Computed values

Within r²SCAN, CuLaO<sub>3</sub> (P2<sub>1</sub>/c, monoclinic) is found to have a minimum Cu–O interatomic distance of 1.81 angstrom and a minimum La–O interatomic distance of 2.37 angstrom. Within r²SCAN+rVV10, rhombohedral FrICl6 (R-3m) is found to have a 5p-projected electron count per I site in the occupied bands of 3.3, a 3p-projected electron count per Cl site in the occupied bands of 5.4 and an occupied Cl 3p band center relative to the valence band maximum of -1.50 eV. Within r²SCAN, Ga<sub>3</sub>PdRu<sub>2</sub> (Cmmm, orthorhombic) is found to have an avg. Bader vol. (Ru) of 16.5 Å³, an avg. Bader vol. (Pd) of 16.1 Å³ and an avg. Bader vol. (Ga) of 11.1 Å³. Within r²SCAN, Zn4P6N12Se (I-43m) is found to have a hydrostatic pressure coefficient of the energy gap of 49.1 meV/GPa, a calculated band-gap deformation potential dE_g/d ln V of -8.15 eV, a calculated dE_g^dir/d ln V of -8.66 eV and a modulus of hydrostatic compression of 166 GPa. Within r²SCAN with spin–orbit coupling, Ba<sub>3</sub>NaO<sub>6</sub>Sb (R-3c, rhombohedral) is found to have a valence-band spin-splitting energy of 0.00 meV, a linear-in-k valence-band spin-splitting parameter of 0.00 eV Å, a conduction-band spin splitting Δ<sub>c</sub> of 0.00 meV and a coefficient α of the linear-in-k spin splitting in the conduction band of 0.00 eV Å. C<sub>8</sub>H<sub>7</sub>Br<sub>2</sub>NO (P2<sub>1</sub>/c, monoclinic) was studied in r²SCAN+rVV10, where its electric field gradient (EFG) V<sub>zz</sub> at oxygen nuclei equals -17.1 ×10²¹ V/m², its η<sub>Q</sub>(O) equals 0.09, its abs(C<sub>Q</sub>) for O equals 10.6 MHz, its highest pure quadrupole resonance frequency of oxygen equals 3.16 MHz, its electric field gradient (EFG) V<sub>zz</sub> at nitrogen nuclei equals -6.87 ×10²¹ V/m² and its η<sub>Q</sub>(N) equals 0.46. Ca<sub>2</sub>CoN<sub>2</sub>Ni (P4<sub>2</sub>/mnm, tetragonal) was studied in r²SCAN, where its on-site magnetic moment m_Ni equals -0.37 μ_B and its on-site magnetic moment m_Co equals 1.20 μ_B. Within r²SCAN, Ga<sub>4</sub>LaRu (Pmma, orthorhombic) is found to have a modulus of rigidity (G) of 49.6 GPa, an elastic modulus of 127 GPa, a Poisson's ratio (μ) of 0.28, a volumetric mass density of 7.56 g/cm3, a modulus of hydrostatic compression of 94.0 GPa and a universal anisotropy of 0.25. O<sub>8</sub>P<sub>2</sub>SnV (P2<sub>1</sub>/m, monoclinic) was studied in r²SCAN+U, where its B<sub>0</sub> equals 55 GPa. Within HSE, Br<sub>6</sub>MoPb (C2/m, monoclinic) is found to have a calculated bandgap energy of 0.00 eV. Within r²SCAN, Li<sub>3</sub>O<sub>31</sub>Ta<sub>12</sub> (Pm, monoclinic) is found to have a ΔE<sub>f</sub> of -2.98 eV atom⁻¹. CoSi4 (I4/mmm) was studied in r²SCAN, where its plasma energy equals 5.39 eV, its Fermi velocity v<sub>F</sub> (rms) equals 8.48 ×10⁵ m/s, its product of electrical resistivity ρ and carrier mean free path λ equals 15.6 ×10⁻¹⁶ Ω m², its lowest Drude plasma frequency equals 3.48 eV, its ħω_p (max) equals 6.12 eV and its resistivity scaling figure of merit ρλ for the best axis equals 12.7 ×10⁻¹⁶ Ω m². Sc2TiAs3 (I4/mmm) was studied in r²SCAN, where its total magnetic moment per atom equals 0.00 Bohr magnetons per atom. Within r²SCAN, GaPt<sub>2</sub>Sn<sub>3</sub>Sr<sub>2</sub> (Cm, monoclinic) (remark: metallic, and in good metals electrons carry most of the heat) is found to have a ratio of bulk to shear moduli (K/G) of 2.16, a longitudinal sound velocity v<sub>L</sub> of 3.39 km/s, a shear wave velocity of 1.82 km/s, an average acoustic velocity of 2.03 km/s, a Debye temp. of 209 K and a minimum lattice thermal conductivity κ<sub>min</sub> of 0.47 W/(m·K). LaS<sub>2</sub>Y (R3m, rhombohedral) was studied in r²SCAN, where its partial DOS of La 5d states at E<sub>F</sub> per eV and La atom equals 0.40, its partial DOS of La 4f states at E<sub>F</sub> per eV and La atom equals 0.097, its partial DOS of Y 4d states at E<sub>F</sub> per eV and Y atom equals 0.30 and its partial DOS of S 3p states at E<sub>F</sub> per eV and S atom equals 0.022. FePt<sub>5</sub> (P-62m, hexagonal) was studied in r²SCAN, where its on-site magnetic moment m_Fe equals 3.55 μ_B. Within r²SCAN with spin–orbit coupling, C<sub>11</sub>H<sub>9</sub>NO<sub>2</sub>Se (P-1, triclinic) is found to have a valence-band spin-splitting energy of 0.00 meV, a linear-in-k valence-band spin-splitting parameter of 0.00 eV Å, a conduction-band spin splitting Δ<sub>c</sub> of 0.00 meV and a coefficient α of the linear-in-k spin splitting in the conduction band of 0.00 eV Å. ordered GeSe<sub>1.5</sub>S<sub>0.5</sub> (Cm, monoclinic) was studied in GW (G0W0@r²SCAN), where its calculated bandgap energy equals 2.65 eV. MgO<sub>4</sub>V<sub>2</sub> (P1, triclinic) was studied in r²SCAN+U, where its E above hull equals 15 meV per atom and its volumetric mass density equals 4.22 g/cm3. Experiment gives MgO4V2 (spinel, Fd-3m) a density of 4.246 g/cm³ (X-ray density). AuCu<sub>2</sub>Pt<sub>5</sub>Y<sub>2</sub> (P4/mbm, tetragonal) was studied in r²SCAN, where its plasma energy equals 3.27 eV, its Fermi velocity v<sub>F</sub> (rms) equals 4.12 ×10⁵ m/s, its product of electrical resistivity ρ and carrier mean free path λ equals 20.4 ×10⁻¹⁶ Ω m², its lowest Drude plasma frequency equals 3.05 eV, its ħω_p (max) equals 3.67 eV and its resistivity scaling figure of merit ρλ for the best axis equals 16.8 ×10⁻¹⁶ Ω m². Cu<sub>2</sub>SnTe<sub>3</sub> (Imm2, orthorhombic) was studied in r²SCAN+rVV10, where its ΔE<sub>f</sub> equals -0.15 eV atom⁻¹. In the lab, Cu2SnTe3 (phase not stated) shows a formation enthalpy of -118.7 kJ/mol, or -0.205 eV/atom (298 K, EMF). O<sub>7</sub>Tl<sub>3</sub>W (Cmcm, orthorhombic) was studied in r²SCAN, where its reflectance at a wavelength of 450 nm equals 25 %, its reflectance at a wavelength of 550 nm equals 22 %, its reflectance at a wavelength of 633 nm equals 19 % and its reflectance at a wavelength of 650 nm equals 18 %. Within r²SCAN, TiTaCrMn (F-43m) is found to have a 3d-projected electron count per Mn site in the occupied bands of 5.9 and an occupied Mn 3d band centre relative to E<sub>F</sub> of -1.68 eV. Within r²SCAN, Cu<sub>18</sub>Ga (R-3, rhombohedral) is found to have an avg. Bader vol. (Cu) of 11.5 Å³ and an avg. Bader vol. (Ga) of 12.4 Å³.